Computed values

| formula | theory | remark | harmonic heat capacity (500 K) [J/(g K)] | harmonic heat capacity (600 K) [J/(g K)] |
|---|---|---|---|---|
| SnO₂-Al₂O₃ glass (molar ratio 88.9:11.1) | r2SCAN+rVV10 | a learned potential made the glass | 0.487 | 0.505 |
| amorphous Si86B14 oxynitride with 79% N | r2SCAN+rVV10 | a learned potential made the glass | 0.986 | 1.06 |